DFT results

1. Al3Zr [P4/mmm]: r²SCAN density of states within about 0.2 eV of the Fermi level 0.685 states/eV per atom, Drude plasma energy (mean over directions) 5.933 eV, Drude plasma energy (in the basal plane) 5.963 eV, resistivity times mean free path, ρλ (mean over directions) 9.489 10⁻¹⁶ Ω m², resistivity times mean free path, ρλ (in the basal plane) 9.290 10⁻¹⁶ Ω m², resistivity times mean free path, ρλ (along c) 9.914 10⁻¹⁶ Ω m²
2. AlInS2 [R-3m]: PBEsol (remark: without LO-TO splitting) highest zone-center phonon 392 cm-1
3. Cd2Mg2SSe3 [P3m1]: r²SCAN (remark: without LO-TO splitting) highest zone-center phonon 356 cm-1
4. Sc3InN4 [Pmmm], -2.4% (010) biaxial strain: PET-OMat-S+D3(BJ) (machine-learned potential) (remark: without LO-TO splitting) highest zone-center phonon 649 cm-1